At the DFT (r2SCAN) level, a Zn atom (bonded to 4 O; 3.72 Å from the defect) at interstitial H (charge -1; as a hydroxyl; nearest metals Ga at 2.5 Å, Zn at 2.5 Å, In at 2.6 Å, In at 2.6 Å and Zn at 3.3 Å) in non-crystalline InGaZnO₄ formed by cooling at 3 kelvin per picosecond (remark: not checked against measurements; a learned potential made the glass; it may ionize in a larger cell; metals trap two of the electrons, and in HSE06 such forms are almost never as stable as charge +1; without the cell's charged background, about 0.2 eV higher per unit of positive charge; with the core hole its sign may differ) shows an initial-state Zn 1s binding-energy shift (relative to its element's mean in the defect-free film) of -0.05 eV and an initial-state Zn 1s binding-energy shift (relative to the same atom without the defect) of -0.06 eV.